Computed values

Calculations on the initial uptake of MoOCl4 with no inhibitor on bare WC(0001), ending in W versus amorphous SiO2 with 4.1 OH per nm² (precursor pressure at the surface 10 Pa) with transition-state theory on rev-vdW-DF2//r2SCAN+rVV10 (no better than guessing on published processes) (remark: this method missed its lab check on sticking probabilities; first steps on ideal surfaces, not a film's selectivity; one patch of a glass that a learned potential made; the slab has a lower form; this approach missed its lab check on selectivity; uptake on WC(0001) may be too high) yield a log10 of the uptake rate ratio, WC(0001) versus SiO2, 250 °C of 2.3, a log10 of the uptake rate ratio, WC(0001) versus SiO2, 400 °C of 2.9 and a log10 of the uptake rate ratio, WC(0001) versus SiO2, 550 °C of 3.2.